According to r2SCAN on HSE06 geometries, the lithium–aluminum complex (Li<sub>Ga</sub>–Al<sub>Ga</sub>) in monoclinic gallium sesquioxide (charge -1, spin 1/2, on the Ga site with 4 O at a mean 1.84 Å and the Ga site with 6 O at a mean 2.00 Å, about C1 symmetry, nucleus: Ga with 6 O at 1.92 to 2.09 Å, 2.01 Å from the atom with the most spin) (remark: the isotropic part lacks core polarization; in a test radical the isotropic part was over 25% off the all-electron value) has a gallium-69 contact hyperfine constant of -68.7 MHz and an axial hyperfine coupling constant b of ⁶⁹Ga (with A∥ = a + 2b) of -1.12 MHz.
According to DD-PBE0 on HSE06 geometries, the vacancy–cadmium complex (V<sub>N</sub>–Cd<sub>Ga</sub>) in wurtzite gallium mononitride (charge +1, spin 1/2, about Cs symmetry, nucleus: Ga with 4 N at 1.93 to 1.98 Å, 5.45 Å from the atom with the most spin, mean of 2 alike) (remark: this charge is never the stable one; rough, as it's sensitive to the k-mesh; the isotropic part lacks core polarization) has a gallium-69 contact hyperfine constant of 18.9 MHz and an axial hyperfine coupling constant b of ⁶⁹Ga (with A∥ = a + 2b) of 1.78 MHz.